First-principles data

WTi5C4Si2 (P3m1) was studied in r²SCAN+SOC, where its D(E) averaged from about 0.4 eV below to about 0.4 eV above E_F equals 0.294 states/eV per atom.
Within WC, the (110) surface of LiMgN (F-43m) (3.5 Å film) is found to have an IP of 3.1 eV.
The (100) surface of InGaWO6 (P-421m) (4.7 Å film) was studied in r²SCAN, where its theoretical direct gap E_g,dir equals 2.633 eV.
Within GGA-PBEsol, L21 ZrNi2In is found to have a D(E) averaged from about 0.2 eV below to about 0.2 eV above E_F of 0.801 states/eV per atom and a Fermi-surface average of v_F of 3.373 10⁵ m/s.
Within EAM (force field), the (100) face of AgCu9 (C2/m) (4.0 Å slab) is found to have a surface energy of 1.5 J m-2.
Y3NiIn5 (P31m) was studied in r²SCAN+rVV10, where its D(E) averaged from about 0.4 eV below to about 0.4 eV above E_F equals 0.344 states/eV per atom.
In5GaAsPSb4 (Cm) was studied in GGA-PBEsol, where its enthalpy of mixing ΔH_mix from the Cm end members In5GaAs2Sb4 and In5GaP2Sb4 equals 0.072 meV/atom.
Within r²SCAN+D3(BJ), Se substituting for S (site 4 of 4) in TaSn3S8 (P-3m1) (1 in 24) is found to have a cell parameter a of 3.594 angstrom, a cell length c of 23.83 angstrom, a ⟨d_NN⟩ (dopant site, 3-fold coordination) of 2.658 angstrom and a ΔV_atom/V_atom of 0.650 %.
La3Rh2AgIn3 (P-62m) was studied in PET-MAD-S 1.6 (machine-learned potential), where its E_f equals -0.7 eV atom⁻¹.
A neutral Mn-on-Y antisite (site 4 of 4) in Y4MnGe8 (Pmm2) (26-atom cell, from the pure elements) was studied in GGA-PBEsol, where its formation energy equals 3.9 eV.
The (100) face of ordered Mn2Ga0.5Al2.5 (C2/m) (11.8 Å slab) was studied in WC, where its D(E) averaged from about 0.2 eV below to about 0.2 eV above E_F equals 0.729 states/eV per atom, its spin polarization P close to the Fermi level equals -18.38 % and its maximum atom-resolved spin moment equals 3.678 μB.
Within HSE, the (101) face of Nb2Co2In (P4/mbm) (7.0 Å slab) is found to have a theoretical energy gap of 0.0 eV.
Within GGA-PBEsol, the (110) face of RuPt5Pd4 (P4/mmm) (3.9 Å slab) is found to have a D(E) averaged from about 0.2 eV below to about 0.2 eV above E_F of 1.656 states/eV per atom.
The (100) surface of ZrPt7Si2 (I4/mmm) (7.9 Å film) was studied in r²SCAN+rVV10 (remark: doubtful: it includes the strain energy of another functional's geometry), where its surface energy equals 2.4 J m-2.
Ta2NbRh2Co7 (P4mm) was studied in r²SCAN, where its cell parameter a equals 3.682 angstrom and its cell length c equals 10.92 angstrom.
Within r²SCAN+D3(BJ), neutral interstitial iodine (I_i) in ruthenium(III) iodide (P63/mcm) (iodine-rich, 24 atoms/cell) (remark: doubtful: the cells may differ in a second way, such as a distortion that only some of them made, so their differences needn't come from the stated change) is found to have a formation energy of 1.1 eV.
LiSr2RuO6 (I4/m) was studied in GGA-PBEsol (remark: doubtful), where its G_VRH equals 36.91 GPa, its isotropic Young's modulus in the Voigt–Reuss–Hill (VRH) scheme equals 98.29 GPa, its elastic modulus C11 equals 174.7 GPa, its elastic modulus C12 equals 51.77 GPa, its elastic modulus C13 equals 73.64 GPa and its elastic modulus C33 equals 130.1 GPa.
A neutral Pd vacancy (site 2 of 3) in Lu3Pd4 (R-3) (28-atom cell) was studied in HISS, where its D(E) averaged from about 0.4 eV below to about 0.4 eV above E_F equals 0.371 states/eV per atom.
Within DFT-LDA, Zr3Nb3Au2 (R32) (remark: doubtful: it includes the strain energy of another functional's geometry) is found to have an E_f of -0.3 eV atom⁻¹.
Ti3VCN3 (R3m) was studied in HSE03, where its D(E) averaged from about 0.4 eV below to about 0.4 eV above E_F equals 0.347 states/eV per atom.
A neutral vacancy on the tin sublattice (V_Sn) in CaSn2O5 (Cmcm) (cell size N_atoms = 48) was studied in r²SCAN, where its total magnetic moment per cell equals 2 μB and its maximum atom-resolved spin moment equals 0.615 μB.
Ni substituting for Sn in A15 Nb3Sn (Pm-3n) (1 in 8) was studied in GGA-PBEsol, where its D(E) averaged from about 0.4 eV below to about 0.4 eV above E_F equals 1.160 states/eV per atom.
Within r²SCAN, YCu2O4 (I41/a) is found to have a D_calc of 6.113 g/cm3, a mean nearest-neighbour distance of 1.949 angstrom, a cell parameter a of 5.638 angstrom, a cell length c of 9.571 angstrom and an average distance between Y and its 8 nearest neighbours of 2.375 angstrom.
Within DFT-LDA, the (10-10) face of MgPdF6 (R-3) (4.3 Å slab) (remark: doubtful: it includes the strain energy of another functional's geometry) is found to have a surface energy of 1.0 J m-2.